Computed values

At the hybrid DFT (HSE06) level, BaInO6I (space group P312) shows a ΔH_f of -1.5 eV per atom.
According to DFT (r2SCAN), CsVTeSe₂ (space group P1̄) has a ΔH_f of -0.9 eV per atom.
At the r2SCAN+rVV10 level, Mg₂BiSbO₆ (space group R3̄) shows a ΔH_f of -2.1 eV per atom.
According to DFT (LDA), ordered Mg₀.₅Hg₀.₅S (space group P3m1) has a ΔH_f of -0.9 eV per atom.
At the DFT (r2SCAN) level, ordered CaGa₀.₅Al₀.₅ (space group Cmcm) shows a ΔH_f of -0.4 eV per atom.
At the optB88-vdW level, Cs₂HgGeCl₆ (space group Fm3̄m) (remark: doubtful: it includes the strain energy of another functional's geometry) shows a ΔH_f of -1.5 eV per atom.
According to SCAN+rVV10, ScSbO₄ (space group C2/m) (remark: doubtful: it includes the strain energy of another functional's geometry) has a ΔH_f of -2.6 eV per atom.
According to DFT (r2SCAN), YZrBi (space group I4/mmm) has a ΔH_f of -0.7 eV per atom.